At the r²SCAN+U level, MnAuCl5 (space group I4) shows a largest atomic moment of 4.21 μB, a magnetisation of 0.00 T and a lead of parallel spins over the best other order of -9.2 meV per magnetic atom.
According to r²SCAN+rVV10, Hf3AlN (space group Cmcm) has a volume of 16 Å³/atom.
At the DFT-PBE level, AgSe3S6 (space group C2) shows a volume of 33 Å³/atom.
According to r²SCAN+rVV10, SiI2 (space group P-1) has a volume of 38 Å³/atom.
According to a test of r²SCAN+U's magnetic order (no splitting calculated), NaFeZr2F11 (space group C2/m) has a mean altermagnetic splitting in HSE06 of 0.000 eV.
According to r²SCAN+U, Mn5H2F8 (space group Pmn21) has a spin polarisation of a current along its best direction of 0.0 %, a largest altermagnetic splitting of 0.00 eV, a mean altermagnetic splitting of 0.000 eV and a lead of the best altermagnetic order over the best other of -3.1 meV per magnetic atom.
According to r²SCAN+rVV10, CsLaTc2O6 (space group Fm-3m) has an energy above competing phases of 115 meV/atom.
At the DFT-r2SCAN level, NaCu(SO4)F (space group C2/c) shows an energy of formation of -1.7 eV/atom.